{"formula": "the gas-phase reaction W((CH3)3CN)2(N(CH3)2)2 → W((CH3)3CN)(N(CH3)2)2 + (CH3)3CN", "xc": "a collision-limit estimate on ωB97M(2)//PBE0-D3(BJ) with Lindemann falloff", "remark": "not checked against measurements; a species has a lower, rearranged form; the products need a change of spin", "log10 of an upper bound on the rate constant in s⁻¹ (300 °C, in 100 Pa of N2)": -27.7}
{"formula": "gas-phase reaction WO2Br2 → WOBr2 + O", "xc": "a collision-limit estimate on ωB97M-V//PBE0-D3(BJ) with Lindemann falloff", "remark": "not checked against measurements; unsure, as CCSD(T) disagrees; a ground state's spin is unsure", "log10 of an upper bound on the rate constant in s⁻¹ (300 °C, in 100 Pa of N2)": -41.4}
{"formula": "gas-phase reaction Al(C2H5)2F → Al(C2H5)F + C2H5", "xc": "a collision-limit estimate on ωB97M-V//PBE0-D3(BJ) with Lindemann falloff", "remark": "not checked against measurements", "log10 of an upper bound on the rate constant in s⁻¹ (300 °C, in 100 Pa of N2)": -10.3}
{"formula": "gas-phase reaction Al(Me-amd)I2 → AlI2 + Me-amd", "case": "Me-amd: N,N'-dimethylacetamidinate", "xc": "a collision-limit estimate on PBE0-D3(BJ) with Lindemann falloff", "remark": "not checked against measurements", "log10 of an upper bound on the rate constant in s⁻¹ (300 °C, in 100 Pa of N2)": -23.8}